DFT results

Crystal	Case	Functional	Remark	Result
H2O/θ-CuAl2(001) (Al-terminated)	-	rev-vdW-DF2	-	d(O_ads–Al_surf), shortest 2.03 Å; maximum O-H bond length within the adsorbate 1.00 Å
CO2 on amorphous Al2O3 (7.2 F per nm²)	associative (non-dissociative) adsorption at 0.90 nm⁻²	r2SCAN+rVV10	one small patch, and a learned potential made the glass; the surface is metastable, as it has a lower form	length of the shortest adsorbate-to-surface O-Al bond 2.10 Å; largest change in C–O bond distance upon adsorption 0.017 Å
OH adsorbed at the bare (110) facet of NiAl	associative (non-dissociative) adsorption at 1.08 nm⁻²	rev-vdW-DF2	-	length of the shortest adsorbate-to-surface O-Al bond 1.94 Å